Simulation summary

Within PBEsol, AuCu3-type In3Y is found to have a near-Fermi-level density of states (DOS, window half-width ≈ 0.2 eV) of 0.443 states/eV per atom, a mean Fermi speed of 7.249 10⁵ m/s, an orientationally averaged unscreened plasma frequency of 6.445 eV and a product of resistivity and electron mean free path, averaged over directions of 10.76 10⁻¹⁶ Ω m².
Within PW91, orthorhombic FeRhSc [Imma] is found to have a near-Fermi-level density of states (DOS, window half-width ≈ 0.2 eV) of 0.794 states/eV per atom, a spin polarization near the Fermi level of -0.31 % and a maximum local spin moment of 2.376 Bohr magnetons.